BaCu3O4 (Cmmm, orthorhombic)
functional: PBEsol
remark: doubtful: the moment doesn't fit the electron count, so bands are partly filled on this k-mesh
density of states within about 0.4 eV of the Fermi level: 0.337 states/eV per atom
spin polarisation near the Fermi level: 4.13 %
largest spin moment on one atom: 0.178 μB

HfTi4C5 (I4/m, tetragonal), neutral Ti vacancy (VTi), 40-atom host supercell
functional: TM
density of states within about 0.4 eV of the Fermi level: 0.236 states/eV per atom

Zr6PtGe2 (P31m, trigonal), neutral Pt-on-Ge antisite defect (PtGe), 27-atom host supercell
functional: HISS
density of states within about 0.4 eV of the Fermi level: 0.649 states/eV per atom

Ta2Fe7NiRh2 (Cmm2), close pair
functional: HSE12s
density of states within about 0.4 eV of the Fermi level: 0.409 states/eV per atom
spin polarisation near the Fermi level: -44.11 %
net spin moment of the cell: 43.62 μB
largest spin moment on one atom: 3.304 μB

Ge9Si2C (P3m1, trigonal), neutral Ge vacancy (VGe) (site 2 of 9), 48-atom host supercell
functional: PBEsol
density of states within about 0.4 eV of the Fermi level: 0.188 states/eV per atom

Ta5W3 (P4/mmm, tetragonal), Zr incorporated on the Ta sublattice (ZrTa) (site 3 of 3), 1 out of 20
functional: HSE06
density of states within about 0.4 eV of the Fermi level: 0.791 states/eV per atom

Au3Cu3Ga (P6_3/m, hexagonal)
functional: rMS-RPBEl
density of states within about 0.4 eV of the Fermi level: 0.290 states/eV per atom

HfZr3Se6Te2 (P3m1, trigonal), Cl incorporated on the Se sublattice (ClSe) (site 2 of 6), 1 out of 24
functional: SCAN+rVV10
density of states within about 0.4 eV of the Fermi level: 0.233 states/eV per atom

Au8In3 (C2/m), Cd substituting for In (next to 11 Au and 1 In), 1 in 9
functional: r2SCAN
density of states within about 0.4 eV of the Fermi level: 0.268 states/eV per atom

Sc3Ir3Ge2Si (P31m, trigonal), Cu incorporated on the Ir sublattice (CuIr), 1 out of 9
functional: r2SCAN
density of states within about 0.4 eV of the Fermi level: 0.348 states/eV per atom

Sc8C3O (R-3m, rhombohedral)
functional: LDA
density of states within about 0.4 eV of the Fermi level: 0.765 states/eV per atom

AgCu7 (P2/m), Au substituting for Cu (site 5 of 5), 1 in 28
functional: r2SCAN
density of states within about 0.4 eV of the Fermi level: 0.280 states/eV per atom

FeIr$_3$ (No. 123), Ir-site Bi (site 2 of 2), 1 in every 24 substituted
functional: HSE06
density of states within about 0.4 eV of the Fermi level: 0.627 states/eV per atom
spin polarisation near the Fermi level: -2.33 %
largest spin moment on one atom: 3.640 μB

Ca4GeP (P4/mmm, tetragonal)
functional: r2SCAN+SOC
density of states within about 0.4 eV of the Fermi level: 0.358 states/eV per atom

YSi3 (I4/mmm, tetragonal), Ta incorporated on the Y sublattice (TaY) (site 1 of 2), 1 out of 8
functional: PBEsol+U
density of states within about 0.4 eV of the Fermi level: 0.393 states/eV per atom

TaSi2 (P3_212, trigonal), Be incorporated on the Si sublattice (BeSi), 1 out of 18
functional: PBEsol
density of states within about 0.4 eV of the Fermi level: 0.279 states/eV per atom

YSc2Pt9 (P4/mmm)
functional: r2SCAN+D3(BJ)+SOC
density of states within about 0.4 eV of the Fermi level: 0.626 states/eV per atom

TiHf5Zr3 (P-62m, hexagonal)
functional: r2SCAN
density of states within about 0.4 eV of the Fermi level: 0.902 states/eV per atom
energy of mixing from TiZr8 and TiHf8 in the P6/mmm structure: -13.68 meV/atom

ScNi2Zn (P4/mmm, tetragonal), neutral Sc vacancy (VSc), 32-atom host supercell
functional: PBEsol
density of states within about 0.4 eV of the Fermi level: 0.467 states/eV per atom

Ta7Mo (Pmmm), Nb substituting for Ta (site 4 of 5), 1 in 28
functional: r2SCAN+SOC
density of states within about 0.4 eV of the Fermi level: 1.131 states/eV per atom

Nb11PdSe16 (Pm, monoclinic)
functional: GFN1-xTB (tight binding)
density of states within about 0.4 eV of the Fermi level: 1.103 states/eV per atom

La5Ru2Ga (Fmmm), Ca substituting for La (site 1 of 3), 1 in 20
functional: rev-vdW-DF2
density of states within about 0.4 eV of the Fermi level: 0.852 states/eV per atom

Hf2Te3Se5 (Pm, monoclinic)
functional: r2SCAN+SOC
density of states within about 0.4 eV of the Fermi level: 0.139 states/eV per atom
energy of mixing from HfTe4 and HfSe4 in the P4/mcc structure: -1.450 meV/atom

MgHfZnCd (Pmmm, orthorhombic)
functional: SCAN
density of states within about 0.4 eV of the Fermi level: 0.387 states/eV per atom